r2SCAN ΔSCF on r2SCAN+rVV10 geometries run on adsorbate-free (100) surface of Si0.5Ge0.5 with p(2×2)-ordered tilted dimers, N atom (bonded to 2 C and Hf; one of 2 alike) of intact adsorbed Hf(NMe2)4, coverage 0.82 per nm² (remark: its lab check passed, but had no case like this; one random arrangement of the alloy; a bond of the surface opens) finished: N 1s BE (vs. E_vac of the adsorbate-free surface, one-point calibration to experiment) = 402.98 eV
r2SCAN ΔSCF on r2SCAN+rVV10 geometries run on clean AlN(10-10) surface, N atom (in C9H17HfN2; bonded to 2 C and Hf, and to Al of the surface; one of 2 alike) of reacted HfCp(NMe2)3 (split into C9H17HfN2 (on Al and N) and C2H6N (on Al)), coverage 0.59 per nm² (remark: its lab check passed, but had no case like this; other products may be lower) finished: N 1s BE (vs. E_vac of the adsorbate-free surface, one-point calibration to experiment) = 403.74 eV, N 1s chemical shift referenced to the substrate's own N 1s line = 2.63 eV, ΔBE_initial(N 1s) vs. substrate peak = 2.19 eV, final-state contribution to the N 1s core-level shift relative to the substrate peak = 0.44 eV
HSE06 ΔSCF run on nitrided SiO2 on the (11-20) face of 4H-SiC, N atom (bonded to 1 H at 1.03 Å and 3 Si at 1.83 to 1.90 Å; bonded to the added H; 0.8 Å into the 4H-SiC from the interface) at interstitial H (charge +1; at the interface) in a stack (remark: atoms' shifts narrowly missed their lab check; one small model of the interface) finished: N 1s BE (vs. 4H-SiC VBM, calibrated to one measured line) = 398.94 eV
PBEsol ΔSCF on r2SCAN+rVV10 geometries run on hydroxyl-covered monoclinic HfO2(-111) with OH densities of 2.3 nm⁻² (terminal) and 2.3 nm⁻² (bridging), N atom (bonded to O and Co) of intact adsorbed Co(CO)3(NO), coverage 0.76 per nm² (remark: its lab check passed, but had no case like this; a bond of the surface opens) finished: N 1s BE (vs. E_vac of the adsorbate-free surface, one-point calibration to experiment) = 405.64 eV
RPBE ΔSCF on r2SCAN+rVV10 geometries run on clean TiN(100) surface, N atom (in C4H13N2Si; bonded to 2 C and Si) of the adsorbed product of the step SiH(NMe2)3 → SiH(NMe2)2* + NMe2*, coverage 0.86 per nm² (remark: its lab check passed, but had no case like this; the program warned about the relaxation's electronic state; the product may have lower forms; the hole is probably overscreened in this small cell) finished: N 1s binding energy (referenced to the Fermi level, calibrated to one measured line) = 399.02 eV, N 1s chemical shift referenced to the substrate's own N 1s line = 1.80 eV
HSE06 ΔSCF on r2SCAN+rVV10 geometries run on bare β-Si3N4(0001), surface N atom (bonded to 2 Si, and to C of the adsorbate; 0.3 Å below the adsorbate-free surface's top heavy atom) beside intact adsorbed hexafluorobutadiene, coverage 0.67 per nm² (remark: its lab check passed, but had no case like this; the surface is metastable, as it has a lower form; at best metastable, as a reacted form is lower) finished: N 1s BE (vs. E_vac of the adsorbate-free surface, one-point calibration to experiment) = 404.51 eV, N 1s chemical shift referenced to the substrate's own N 1s line = 1.85 eV
r2SCAN ΔSCF run on TaN(001)/amorphous Al2O3/TaN(001) with an excess of 4.8 O atoms nm⁻², N atom (bonded to 6 Ta at 2.18 to 2.29 Å; 3.2 Å from the defect's centre; 4.4 Å into the electrode from the electrode's outer plane) at an N vacancy (4.4 Å into the electrode from the electrode's outer plane) in a stack (remark: atoms' shifts narrowly missed their lab check; one small model of the interface; the stack has a lower, rebuilt form) finished: N 1s BE (vs. E_F, calibrated to one measured line) = 397.77 eV, N 1s core-electron binding energy (CEBE) minus its mean inside the electrode without the defect = -0.38 eV
HSE06 ΔSCF on r2SCAN+rVV10 geometries run on hydroxylated β-Ga2O3(010), with 5.8 terminal OH and 5.8 bridging OH per nm², N atom (in C4H13N2OSn; bonded to 2 C and Sn, and to Ga of the surface) of the adsorbed product of the step O-Sn(NMe2)3* + H2O → O-Sn(NMe2)2(OH)* + HNMe2 (earlier: Sn(NMe2)4 binds at O-H and loses NMe2 as HNMe2), coverage 0.73 per nm² (remark: its lab check passed, but had no case like this; the product may have lower forms) finished: N 1s BE (vs. E_vac of the adsorbate-free surface, one-point calibration to experiment) = 403.92 eV
RPBE ΔSCF on r2SCAN+rVV10 geometries run on bare Ru(0001) slab, N atom (bonded to 2 C and Mo, and to Ru of the surface) of intact adsorbed Mo(NtBu)2(NMe2)2, coverage 0.63 per nm² (remark: its lab check passed, but had no case like this; partly dissociated, with a bond stretched by over 18%) finished: N 1s binding energy (referenced to the Fermi level, calibrated to one measured line) = 397.94 eV
r2SCAN ΔSCF on r2SCAN+rVV10 geometries run on bare Co(0001) slab, N atom (bonded to H, C and N) of intact adsorbed 1,2,4-triazole, coverage 1.19 per nm² (remark: its lab check passed, but had no case like this) finished: N 1s binding energy (referenced to the Fermi level, calibrated to one measured line) = 401.13 eV
PBEsol ΔSCF on r2SCAN geometries run on TiN(001)/amorphous Al2O3/TiN(001) with an excess of 5.2 O atoms nm⁻², N atom (bonded to 5 Ti at 2.07 to 2.20 Å; 3.1 Å from the defect's centre; in the electrode's outer plane) at N on O's site (1.9 Å into the amorphous Al2O3 from the electrode's outer plane) in a stack (remark: atoms' shifts narrowly missed their lab check; one small model of the interface; the stack has a lower, rebuilt form) finished: N 1s BE (vs. E_F, calibrated to one measured line) = 396.65 eV, N 1s core-electron binding energy (CEBE) minus its mean inside the electrode without the defect = -0.85 eV, initial-state contribution to the N 1s core-level shift relative to the mean line position inside the electrode without the defect = -0.77 eV, screening term of ΔBE(N 1s) vs. avg. BE inside the electrode without the defect = -0.08 eV
r2SCAN ΔSCF on HSE06 geometries run on a-Al2O3-coated a-InGaZn4O7, added N atom (bonded to 1 Ga at 1.94 Å, 2 Zn at 2.04 to 2.08 Å and 2 In at 2.13 to 2.42 Å; 6.3 Å into the amorphous InGaZn4O7 from the interface) at N on O's site with added H (charge 0; 6.8 Å into the amorphous InGaZn4O7 from the interface) in a stack (remark: atoms' shifts narrowly missed their lab check; one small model of the interface; includes a wider rearrangement of the stack) finished: N 1s core-electron binding energy (CEBE) relative to E_v of amorphous InGaZn4O7, after one-point calibration to experiment = 395.26 eV
r2SCAN ΔSCF on r2SCAN+rVV10 geometries run on bare In0.5Ga0.5As(110), N atom (bonded to 2 H and N) of intact adsorbed N2H4, coverage 0.69 per nm² (remark: its lab check passed, but had no case like this; the alloy is an ordered stand-in) finished: N 1s BE (vs. E_vac of the adsorbate-free surface, one-point calibration to experiment) = 404.71 eV
r2SCAN ΔSCF on r2SCAN+rVV10 geometries run on bare Cu(111), N atom (in C6H18N3Sn; bonded to 2 C and Sn, and to Cu of the surface) of reacted Sn(NMe2)4 (split into C6H18N3Sn (on Cu) and C2H6N (on Cu)), coverage 0.67 per nm² (remark: its lab check passed, but had no case like this; other products may be lower) finished: N 1s binding energy (referenced to the Fermi level, calibrated to one measured line) = 397.90 eV
r2SCAN ΔSCF run on TiN(001)/amorphous ZrO2/TiN(001) with an excess of 5.2 O atoms nm⁻², added N atom (bonded to 1 Ti at 1.78 Å and 2 Zr at 2.09 to 2.15 Å; 2.0 Å into the amorphous ZrO2 from the electrode's outer plane) at N on O's site (2.0 Å into the amorphous ZrO2 from the electrode's outer plane) in a stack (remark: atoms' shifts narrowly missed their lab check; one small model of the interface) finished: N 1s BE (vs. E_F, calibrated to one measured line) = 395.35 eV, N 1s core-electron binding energy (CEBE) minus its mean inside the electrode without the defect = -1.92 eV
r2SCAN ΔSCF on r2SCAN+rVV10 geometries run on hydroxylated (001) surface of anatase TiO2 with 4.7 terminal OH groups per nm², N atom (in C4H13N2Si; bonded to 2 C and Si; accepting an H bond from O) of the adsorbed product of the step O-H* + SiH(NMe2)3 → O-SiH(NMe2)2* + HNMe2, coverage 0.78 per nm² (remark: its lab check passed, but had no case like this; the real surface's full reconstruction is left out; the product may have lower forms) finished: N 1s BE (vs. E_vac of the adsorbate-free surface, one-point calibration to experiment) = 404.35 eV
r2SCAN ΔSCF on r2SCAN+rVV10 geometries run on bare GaAs(110), N atom (bonded to H and 2 C, and to Ga of the surface) of intact adsorbed HNMe2, coverage 0.74 per nm² (remark: its lab check passed, but had no case like this) finished: N 1s BE (vs. E_vac of the adsorbate-free surface, one-point calibration to experiment) = 405.31 eV
r2SCAN ΔSCF on r2SCAN+rVV10 geometries run on hydroxylated α-Al2O3 (0001) facet with bridge-bonded OH at a surface concentration of 15.3/nm², N atom (in C2H7NSi; bonded to 2 C and Si; accepting an H bond from O) of the adsorbed product of the step O-H* + O-SiH(NMe2)2* → (O)2SiH(NMe2)* + HNMe2 (earlier: SiH(NMe2)3 binds at O-H and loses NMe2 as HNMe2), coverage 0.73 per nm² (remark: its lab check passed, but had no case like this; the product may have lower forms) finished: N 1s BE (vs. E_vac of the adsorbate-free surface, one-point calibration to experiment) = 402.46 eV
RPBE ΔSCF on r2SCAN+rVV10 geometries run on bare Pt(111) slab, N atom (in C6H18HfN3; bonded to 2 C and Hf, and to Pt of the surface) of the adsorbed product of the step Hf(NMe2)4 → Hf(NMe2)3* + NMe2*, coverage 0.94 per nm² (remark: its lab check passed, but had no case like this; the program warned about the relaxation's electronic state; the product may have lower forms) finished: N 1s binding energy (referenced to the Fermi level, calibrated to one measured line) = 398.36 eV
PBEsol ΔSCF on r2SCAN+rVV10 geometries run on Ir(111), with a quarter layer of O in fcc hollows (2×2), N atom (bonded to H, and to 3 Ir of the surface) of intact adsorbed NH, coverage 0.98 per nm² finished: N 1s binding energy (referenced to the Fermi level, calibrated to one measured line) = 398.30 eV
PBEsol ΔSCF on r2SCAN+rVV10 geometries run on bare Ti(0001) slab, N atom (in C4H10NSi; bonded to 2 C and Si) of reacted SiMe2(NMe2)2 (split into C4H10NSi (on Ti), 2 × H (on Ti) and C2H6N (on Ti)), coverage 0.84 per nm² (remark: its lab check passed, but had no case like this; other products may be lower; the hole is probably overscreened in this small cell) finished: N 1s binding energy (referenced to the Fermi level, calibrated to one measured line) = 399.00 eV
r2SCAN ΔSCF on r2SCAN+rVV10 geometries run on Si(100)-(2×1) with every dimer capped by one NH2 and one H, the NH2 groups aligned on one side of the row, surface N atom (bonded to 2 H and Si, and to Ga of the adsorbate; donating an H bond to N; 0.1 Å below the adsorbate-free surface's top heavy atom) beside intact adsorbed GaMe3, coverage 0.85 per nm² (remark: its lab check passed, but had no case like this) finished: N 1s BE (vs. E_vac of the adsorbate-free surface, one-point calibration to experiment) = 402.94 eV
PBEsol ΔSCF on r2SCAN+rVV10 geometries run on bare Mo(110), N atom (bonded to H, C and Si, and to Mo of the surface; one of 2 alike) of intact adsorbed SiH2(NHtBu)2, coverage 0.65 per nm² (remark: its lab check passed, but had no case like this; at best metastable, as a reacted form is lower) finished: N 1s binding energy (referenced to the Fermi level, calibrated to one measured line) = 398.87 eV
PBEsol ΔSCF on r2SCAN+rVV10 geometries run on bare Pd(111) slab, N atom (in C6H18N3Ti; bonded to 2 C and Ti, and to Pd of the surface; one of 2 alike) of the adsorbed product of the step Ti(NMe2)4 → Ti(NMe2)3* + NMe2*, coverage 0.95 per nm² (remark: its lab check passed, but had no case like this; the product may have lower forms) finished: N 1s binding energy (referenced to the Fermi level, calibrated to one measured line) = 398.24 eV